Q: What does r²SCAN give for HfN4Sc2Ta (P2/m, No. 10)?
A: The C44 is 193 GPa, the C55 is 195 GPa, the C66 is 179 GPa, the C15 is -29.2 GPa, the C25 is 30.9 GPa and the C35 is -1.1 GPa.

Q: What does r2SCAN+U give for CuV6O15 (P1)?
A: The C45 is -3.3 GPa, the C46 is 4.5 GPa and the C56 is -4.5 GPa.

Task: estimate the r²SCAN result for Ga4Hf3Zn2 (C2/m, No. 12).
Answer: C44 91.8 GPa, C55 60.5 GPa, C66 90.0 GPa, C15 -7.0 GPa, C25 8.8 GPa and C35 -20.7 GPa

Q: What does r²SCAN give for B2CaF8 (C2/m, No. 12)?
A: The C11 is 45.1 GPa, the C12 is 14.4 GPa, the C13 is 3.3 GPa, the C22 is 67.1 GPa, the C23 is 9.0 GPa and the C33 is 6.1 GPa.

Task: estimate the r²SCAN result for Al3FeSc3Sn2 (P-62m, No. 189).
Answer: C11 148 GPa, C12 49.1 GPa, C13 49.9 GPa, C33 172 GPa and C44 76.4 GPa

Q: What does r²SCAN give for C2SiV4 (Cmcm, No. 63)?
A: The C11 is 395 GPa, the C12 is 178 GPa, the C13 is 164 GPa, the C22 is 325 GPa, the C23 is 199 GPa and the C33 is 380 GPa.

Q: What does r2SCAN+rVV10 give for Cs2CoSe2 (Ibam)?
A: The C11 is 33.8 GPa, the C12 is 15.2 GPa, the C13 is 13.4 GPa, the C22 is 41.7 GPa, the C23 is 9.4 GPa and the C33 is 55.0 GPa.

Q: What does r²SCAN give for Ni3B (I-4)?
A: The C11 is 331 GPa, the C12 is 268 GPa, the C13 is 194 GPa, the C33 is 380 GPa, the C44 is 100 GPa and the C66 is 118 GPa.